DFT results

aluminum-doped Si3Ge (P-4m2) containing 2.5×10²⁰ cm⁻³ of substitutional Al_Si (0.694% of that sublattice), ordered alloy, periodic array of neutral dopants, site beside 2 Si and 2 Ge, at the undoped r2SCAN lattice, site symmetry mm2, no spin-orbit coupling / LAK on r2SCAN geometries (remark: not checked against measurements; another form is close in energy, and other methods may prefer it) / energy of the conduction valley at 0.33 of the way from Γ to Z relative to the band edge (undoped host): 0.156 eV / change on doping in the energy of the conduction valley at 0.33 of the way from Γ to Z relative to the band edge: -0.003 eV
tin-doped Si3Ge (P-4m2) containing 7.5×10²⁰ cm⁻³ of substitutional Sn_Si (2.08% of that sublattice), ordered alloy, periodic array of neutral dopants, site beside 2 Si and 2 Ge, at the undoped r2SCAN lattice, site symmetry mm2, no spin-orbit coupling / TASK on r2SCAN geometries (remark: not checked against measurements; another form is close in energy, and other methods may prefer it) / energy of the conduction valley at 0.33 of the way from Γ to Z relative to the band edge (undoped host): 0.254 eV / change on doping in the energy of the conduction valley at 0.33 of the way from Γ to Z relative to the band edge: -0.005 eV
indium-doped Si3Ge (P-4m2) containing 3.8×10²⁰ cm⁻³ of substitutional In_Si (1.04% of that sublattice), ordered alloy, periodic array of neutral dopants, site beside 2 Si and 2 Ge, at the undoped r2SCAN lattice, site symmetry mm2, no spin-orbit coupling / TASK on r2SCAN geometries (remark: not checked against measurements; another form is close in energy, and other methods may prefer it) / energy of the conduction valley at 0.33 of the way from Γ to Z relative to the band edge (undoped host): 0.254 eV / change on doping in the energy of the conduction valley at 0.33 of the way from Γ to Z relative to the band edge: 0.003 eV
antimony-doped Si3Ge (P-4m2) containing 7.5×10²⁰ cm⁻³ of substitutional Sb_Ge (6.25% of that sublattice), ordered alloy, periodic array of neutral dopants, at the undoped r2SCAN lattice, no spin-orbit coupling / TASK on r2SCAN geometries (remark: not checked against measurements) / energy of the conduction valley at 0.33 of the way from Γ to Z relative to the band edge (undoped host): 0.254 eV / change on doping in the energy of the conduction valley at 0.33 of the way from Γ to Z relative to the band edge: 0.073 eV
aluminum-doped Si3Ge (P-4m2) containing 3.8×10²⁰ cm⁻³ of substitutional Al_Si (1.04% of that sublattice), ordered alloy, periodic array of neutral dopants, site beside 2 Si and 2 Ge, at the undoped r2SCAN lattice, site symmetry mm2, no spin-orbit coupling / TASK on r2SCAN geometries (remark: not checked against measurements; another form is close in energy, and other methods may prefer it) / energy of the conduction valley at 0.33 of the way from Γ to Z relative to the band edge (undoped host): 0.254 eV / change on doping in the energy of the conduction valley at 0.33 of the way from Γ to Z relative to the band edge: 0.002 eV
Si3Ge (P-4m2) with Sn on 12.5% of the Ge sites (1.5×10²¹ cm⁻³), ordered alloy, periodic array of neutral dopants, at the undoped r2SCAN lattice, no spin-orbit coupling / HSE06 on r2SCAN geometries (remark: not checked against measurements) / energy of the conduction valley at 0.33 of the way from Γ to Z relative to the band edge (undoped host): 0.180 eV / change on doping in the energy of the conduction valley at 0.33 of the way from Γ to Z relative to the band edge: 0.023 eV